DFT results

tetragonal GeSb2Se2Te2 (I-4m2, #119) by DFT-PBE -> volume 29 Å³/atom
D022 TaAl3 (I4/mmm), +2% uniaxial strain along [001] by DFT-PBE (remark: without LO-TO splitting) -> ω_max(Γ) 350 1/cm